Calculated properties

Ag4Cu3 (100) [C2/m], 9.4 Å film
functional: DFT-PBEsol
surface energy γ: 1.29 J/m²